Calculated properties

- hexagonal NiMg₂(20-21) surface, nonmagnetic calculation: r²SCAN work function 3.70 eV